compound	symmetry	system	functional	result
rhombohedral Au$_{5}$Sn	R32	-	HSE06	N(E) within ~0.2 eV of E$_{F}$ 0.215 states/eV per atom
tetragonal Ca$_{2}$CuO$_{2}$F$_{2}$	I4/mmm	-	PBEsol	average volume per atom 13 Å3/atom
trigonal Al$_{3}$BN$_{2}$P$_{2}$	P3m1	-	PBEsol	elastic Debye temperature θ$_{D}$ 706.3 K
tetragonal DyRuSi$_{3}$	I4mm	-	HSE12s	spin polarization P close to the Fermi level -3.44 %; maximum local spin moment 5.055 μ_B
Y2IrNi3	R-3m	on the lattice of Sc2IrNi3	r2SCAN	electrical resistivity at 300 K 29 micro-ohm cm
rhombohedral Hf$_{2}$VMo$_{2}$	R$\bar{3}$m	-	PBEsol	E$_{f}$ 0.1 eV per atom
rhombohedral CdAlAsS	R3m	-	PBEsol	E$_{f}$ -0.6 eV per atom
hexagonal Ti$_{4}$GaN$_{2}$S	P$\bar{6}$m2	on the lattice of Ti4GaC2S	r2SCAN	phonon-induced electrical resistivity parallel to the basal plane at 300 K 30.44 micro-ohm cm; phonon contribution to the c-axis resistivity at 300 K 89.04 micro-ohm cm; electron-phonon mass enhancement parameter λ 0.504; mean free path l$_{e}$ of conduction electrons at 300 K 3.834 nm